DFT results

Within r2SCAN, an O atom (bonded to 2 In and 1 Ga; 3.03 Å from the defect) at an O vacancy (charge +2; the missing O was bonded to 4 In; nearest metals In at 2.4 Å, In at 2.4 Å, In at 2.6 Å, In at 2.7 Å and Ga at 3.3 Å) in amorphous In-Ga-Zn-O (In:Ga:Zn = 3:2:1) (remark: such values missed their lab check; a learned potential made the glass; includes a lasting rearrangement of the glass) is found to have a quadrupole coupling C_Q of ¹⁷O of 5.18 MHz and a field-gradient asymmetry η of 0.36.

An O atom (bonded to 2 Ga at 1.79 Å) in amorphous gallium zinc oxide with an atomic Ga:Zn ratio of 2:1 (undefected host, quenched structure no. 4) was studied in r2SCAN with semicore states (remark: such values missed their lab check; a learned potential made the glass; the sign means little, as η is near 1), where its quadrupole coupling C_Q of ¹⁷O equals 4.94 MHz.